First-principles data

Q: What does DFT-PBEsol give for Pd7P3 (R-3, rhombohedral) (structure optimized with r2SCAN)?
A: The ballistic conductance per area (across the (0001) plane) is 0.331 ×10¹⁵ S/m², the ballistic conductance per area (across the (10-10) plane) is 0.328 ×10¹⁵ S/m², the ballistic conductance per area (across the (11-20) plane) is 0.324 ×10¹⁵ S/m² and the ballistic conductance per area (across the (10-11) plane) is 0.332 ×10¹⁵ S/m².

Q: What does HSE06 ΔSCF on r²SCAN geometries give for a Ga atom (with a share of the trapped electrons; neighbours O at 1.82, 1.91 and 1.92 Å; nearest metal Zn at 2.34 Å; 4.51 Å from the defect) at interstitial H (charge -1; as a hydroxyl; nearest metals Ga at 2.4 Å, Zn at 2.5 Å, Ga at 2.5 Å, Zn at 2.7 Å and Zn at 2.8 Å) in a-InGaZnO4 (cooling rate 3 K/ps) (remark: not checked against measurements; a learned potential made the glass; it may ionize in a larger cell; metals trap two of the electrons, and in HSE06 such forms are almost never as stable as charge +1; includes a lasting rearrangement of the glass; without the cell's charged background, about 0.2 eV higher per unit of positive charge)?
A: The core-level Ga 2p binding-energy shift (relative to its element's mean in the defect-free film) is -1.18 eV.

Task: estimate the a collision-limit estimate on r²SCAN-D4//PBE0-D3(BJ) result for the gas-phase reaction TeH(hmds) → TeH + hmds (hmds: bis(trimethylsilyl)amido) (remark: not checked against measurements; spin-orbit coupling is treated only roughly).
Answer: log10 of an upper bound on the high-pressure rate constant in s⁻¹ (200 °C) -3.8, log10 of an upper bound on the high-pressure rate constant in s⁻¹ (300 °C) 0.0 and log10 of an upper bound on the high-pressure rate constant in s⁻¹ (400 °C) 2.7

Task: estimate the r²SCAN+rVV10//rev-vdW-DF2 result for the CH3C(CH)C(CH2)CH3/Ru(0001) adsorption system (remark: the same calculation in rev-vdW-DF2 missed its lab check).
Answer: formation energy (against CH4(g) and H2(g)) 3.82 eV

Task: estimate the PBEsol on HSE06 geometries result for the Al(i) defect in diamond cubic Si (charge +2, spin 1/2, about Td symmetry, nucleus: Si with 4 Si at 2.35 to 2.36 Å, 4.54 Å from the atom with the most spin, mean of 12 alike) (remark: another electronic state than HSE06's; not a gapped ground state in this method; the isotropic part lacks core polarization).
Answer: isotropic ²⁹Si hyperfine coupling a 0.10 MHz and axial ²⁹Si hyperfine coupling b (A∥ = a + 2b) 0.07 MHz

Task: estimate the r²SCAN+rVV10 result for a polar tetragonal (P4mm) PbTiO3(001) slab between the (001) faces of two short-circuited silver electrodes (17 cation planes thick, ending in PbO, fcc Ag strained to fit the film, abrupt single-domain model) (remark: not checked against measurements; the electrode is strained by up to 5.0%; sensitive to the k-mesh; a band edge is near the Fermi level in r2SCAN+rVV10, so carriers may spill into the film).
Answer: electric displacement field in the film's middle 60.5 μC/cm²

Task: estimate the hybrid DFT (HSE06) result for wurtzite Ga0.75Sc0.25N with Y on 2.08% of the cation sites (stress-free, one quasi-random Ga35Sc12YN48 cell) (remark: not checked against measurements).
Answer: lattice constant a 3.286 Å and lattice constant c 5.211 Å

Task: estimate the hybrid DFT (HSE06) result for H_i in a-In-Zn-O (In:Zn = 1:1) (162-atom supercell, sample 5, EF at the CBM, referenced to ½H2) (remark: a learned potential made the glass; not checked against measurements).
Answer: formation energy at the most stable site (charge +1) -1.51 eV and formation energy at the most stable site (charge -1, counting only the hydride at -1) 0.71 eV